Simulation summary

| formula | symmetry | functional | depth of the self-trapped hole's level [eV] | hole self-trapping energy [eV] |
|---|---|---|---|---|
| NbO(AsO4) | P4/n | r2SCAN | 1.82 | 0.60 |
| Ca3Sc(BO3)3 | No. 148 | r2SCAN | 2.51 | 1.088 |